hybrid DFT (HSE06) run on interstitial oxygen close to the interface of SiO2 with the (11-20) face of 4H-SiC, within amorphous SiO2, 0.6 Å off interface 1, attached to 2 Si in charge state q = +2, to 2 Si in charge state q = -2 (remark: one site in one model; shallow levels aren't counted; its rebonding leaves an atom further out short of a bond; the defect moves or rebonds away from this site; its depth differs with its charge) finished: trap charge state in equilibrium with E_F at E_v of 4H-SiC = 2 e, stable charge state at the CBM of 4H-SiC = -2 e